Computed values

DFT (r2SCAN) run on LaCu2Si2 (space group I4/mmm) finished: density of states within about 0.2 eV of the Fermi level = 0.272 states/eV per atom, Drude plasma energy (mean over directions) = 4.966 eV, Drude plasma energy (in the basal plane) = 4.960 eV, Drude plasma energy (along c) = 4.978 eV, resistivity times mean free path, ρλ (mean over directions) = 15.43 10⁻¹⁶ Ω m², resistivity times mean free path, ρλ (in the basal plane) = 16.25 10⁻¹⁶ Ω m²
optB86b-vdW run on HfWRuC (space group P-6m2), on the lattice of HfWAlC finished: density of states within about 0.2 eV of the Fermi level = 0.531 states/eV per atom
RPBE run on CuAu I, (001) biaxial strain, ε = +1% finished: density of states within about 0.2 eV of the Fermi level = 0.264 states/eV per atom, mean Fermi velocity = 13.59 10⁵ m/s
DFT (PBEsol) run on L21 AlCu2Zr finished: density of states within about 0.2 eV of the Fermi level = 0.311 states/eV per atom, mean Fermi velocity = 7.181 10⁵ m/s, shear modulus (Hill average) = 52.07 GPa, Young's modulus (Hill average) = 139.2 GPa, elastic constant C11 = 187.9 GPa, elastic constant C12 = 119.7 GPa
DFT (PBE) run on NaCl-type lanthanum arsenide (remark: doubtful) finished: density of states within about 0.2 eV of the Fermi level = 0.101 states/eV per atom
DFT (PBEsol) run on hexagonal niobium diboride, +1% uniaxial strain parallel to [0001] finished: density of states within about 0.2 eV of the Fermi level = 0.339 states/eV per atom, mean Fermi velocity = 8.270 10⁵ m/s, Drude plasma energy (mean over directions) = 8.560 eV, Drude plasma energy (in the basal plane) = 8.512 eV, Drude plasma energy (along c) = 8.655 eV, resistivity times mean free path, ρλ (mean over directions) = 5.977 10⁻¹⁶ Ω m²
DFT (r2SCAN) run on HfWNb2N4 (space group P-6m2) finished: density of states within about 0.2 eV of the Fermi level = 0.360 states/eV per atom, shear modulus (Hill average) = 182.1 GPa, Young's modulus (Hill average) = 460.6 GPa, elastic constant C11 = 599.3 GPa, elastic constant C12 = 209.2 GPa, elastic constant C13 = 177.6 GPa
r²SCAN+SOC run on NbTaHfN3 (space group I4mm, no. 107) finished: density of states within about 0.2 eV of the Fermi level = 0.315 states/eV per atom